Simulation summary

[DFT (r2SCAN)] Sr2LaWN4 (No. 31): heat of formation = -1.15 eV/atom
[r2SCAN+rVV10] pilsenite (Bi4Te3) (No. 166): DOS(E_F) (with SOC) = 0.02 per eV per atom
[r2SCAN shifted to the HSE06 gap] Li2PaIrO6 (R-3): linear absorption coefficient (direct transitions, 589 nm) = 8.5 per μm
[DFT (r2SCAN)] Ba4Nb2TeO12 (No. 160): one-dimensional rms displacement of Ba atoms at 298 K = 0.083 Å, one-dimensional rms displacement of Nb atoms at 298 K = 0.064 Å, one-dimensional rms displacement of Te atoms at 298 K = 0.056 Å, one-dimensional rms displacement of O atoms at 298 K = 0.091 Å
[DFT (r2SCAN)] Sc7Au2Se2 (No. 44), Mössbauer signal from 197Au nuclei: quadrupolar splitting for Au = 2.40 mm/s, main component V_zz of the EFG tensor at Au = 21.7 ×10²¹ V/m², electric field gradient asymmetry η at the gold nucleus = 0.52
[DFT (r2SCAN)] Ag2AuSbS4 (No. 31): main component V_zz of the EFG tensor at Au = -40.7 ×10²¹ V/m², electric field gradient asymmetry η at the gold nucleus = 0.26, absolute value of the nuclear quadrupole coupling constant of gold = 539 MHz, highest ν_NQR(Au) = 272 MHz
[r2SCAN + spin-orbit coupling] MnZn6Al (P4/mmm): magnetocrystalline anisotropy constant = 0.054 MJ/m³, MCA energy = 0.039 meV per magnetic atom
[DFT (r2SCAN)] CaHg3 (P63/mmc): main component V_zz of the EFG tensor at Hg = 9.27 ×10²¹ V/m², electric field gradient asymmetry η at the mercury nucleus = 0.16, absolute value of the nuclear quadrupole coupling constant of mercury = 86.8 MHz, highest ν_NQR(Hg) = 43.6 MHz
[r2SCAN+rVV10] Cs2Hg2CrBr4 (No. 139): absolute value of the nuclear quadrupole coupling constant of mercury = 118 MHz, highest ν_NQR(Hg) = 59.0 MHz
[DFT (r2SCAN)] LiPbP3O9 (No. 2), at 300 K: Λ_median of heat-carrying phonons = 6.9 nm, median relaxation time τ of the heat carriers = 3.8 ps
[DFT (r2SCAN)] CaRh3Si2 (No. 74): ħω of the lowest plasmon = 18.41 eV
[DFT (r2SCAN)] Sc3Ir2Ga3 (No. 189): absolute value of the nuclear quadrupole coupling constant of iridium = 494 MHz, highest ν_NQR(Ir) = 247 MHz